AlSb in P42/mnm, (0 0 1) face, slab thickness = 10.9 Å by DFT-HSE06 -> conduction band minimum below the vacuum level 3.97 eV [expt.: AlSb (F-43m): electron affinity = 3.64 eV]
BaAuGe in P213, As substituting for Ge, 1 in 8 by DFT-HSE06 -> substitutional energy -0.70 eV
Rb4Cl3Br in I4/mmm, point defect S_Cl (site 1 of 2), substitution level 1/15 by DD-r2SCANH -> calculated E_LUMO − E_HOMO 4.812 eV, net spin magnetization integrated over the cell 1 Bohr magnetons
alpha-Ti in P63/mmc, point defect Al_Ti, substitution level 1/36 by r2SCAN+SOC (remark: doubtful: it includes the strain energy of another functional's geometry) -> substitutional energy -1.00 eV
CaAg3Ga2 in P6/mmm by DFT-r2SCAN -> DOS near E_F (about ±0.4 eV) 0.370 states/eV per atom
Cu3AgCd2Ge2S2Te6 in P1 by DFT-HSE06 -> density 5.710 g/cm³, ⟨d_NN⟩ 2.466 angstrom, unit-cell edge length a 7.290 angstrom, lattice parameter b 7.326 angstrom, cell parameter along the c axis 8.555 angstrom, mean interatomic distance between copper and its 4 nearest neighbouring atoms 2.542 angstrom
Zr2Nb in P4/nmm by PBEsol+DMFT -> largest local d moment surviving at long times in the paramagnet 0.127 Bohr magnetons, largest instantaneous d-shell magnetic moment 1.750 Bohr magnetons
Pt3Au2, film, in (0001) orientation,, ~12 Å thick ({111} of the parent cubic lattice), outermost Pt replaced by Ni by DFT-PBEsol (remark: doubtful) -> thickness between the outermost atoms 8.828 angstrom